Computed values

(10-10) Zr2N surface in P-3m1, trigonal, 8.5 Å thick film by DFT (LDA) -> work function 2.5 eV
SrMgPd2Ga in I-4m2, tetragonal, neutral V_{Pd} center, 25-atom supercell by DFT-HSE06 -> density of states within about 0.4 eV of the Fermi energy 0.401 states/eV per atom
SrCaMgAsSb in Cmc21, orthorhombic by BLYP -> mh* (harmonic average over directions) 0.559 m₀
(1 0 1) MgRu2Al3 surface in P4/mmm, tetragonal, 11.7 Å thick film by DFT (LDA) -> work function 4.1 eV
TiMnSe4 in C2/m, monoclinic, ultrathin sheet, 1-layer-thick film by rev-vdW-DF2 -> calculated band gap Eg 0.0 eV
TiMnRuAl in F-43m, cubic by rev-vdW-DF2 -> density of states within about 0.2 eV of the Fermi energy 1.028 states/eV per atom, mean Fermi velocity ⟨vF⟩ 1.756 10⁵ m/s, spin polarisation of the electronic states near the Fermi level -88.14 %, maximum local spin moment 1.935 μ_B
Cd4ZnS5, (010) thin film, ~10 Å slab cut parallel to the {110} planes of the cubic parent structure by HSEsol -> calculated band gap Eg 2.6 eV
(1 1 0) CaMgYZn surface in P4mm, tetragonal, 5.0 Å thick film by HSE12s -> calculated band gap Eg 0.0 eV
Ca2Ti2SnO8 in C2/m, (110) surface, 5.3 Å film by DFT-HSE06 -> calculated minimum direct band gap 4.965 eV
HfTi5N4 in P-1, triclinic by DFT-PBEsol -> density of states within about 0.4 eV of the Fermi energy 0.539 states/eV per atom
K2LiGaAs2 in Cmce, orthorhombic, Pb_{Ga} center, 1-in-4 replacement by vdW-DF2 (remark: doubtful: the moment doesn't fit the electron count, so bands are partly filled on this k-mesh) -> total spin magnetic moment of the cell 0.519 μ_B, maximum local spin moment 0.042 μ_B
GeBiGaTe4 in C2/m, sheet, 2 layers by r²SCAN+rVV10 -> mean distance to the closest neighbouring atom 2.788 angstrom, distance between the outermost atomic planes 25.63 angstrom, mean interlayer spacing ⟨d⟩ 14.41 angstrom
TiNb4C4 in I4/m, tetragonal by DFT-PBEsol -> bulk modulus B0 242 GPa
NbNiB in P-62m, hexagonal, Fe_{Ni} center, 1-in-9 replacement by DFT-r2SCAN -> density of states within about 0.4 eV of the Fermi energy 0.526 states/eV per atom, spin polarisation of the electronic states near the Fermi level 0.89 %, total spin magnetic moment of the cell 1.849 μ_B, maximum local spin moment 1.855 μ_B
AgCd2GaS4 in I-42m, (100) surface, 11.5 Å film by DFT-HSE06 -> electron affinity (EA) 4.8 eV
Hf2Ge in I4/mcm, Ga substituting for Ge, 1 in 8 by SG4 -> ΔE_sub 0.8 eV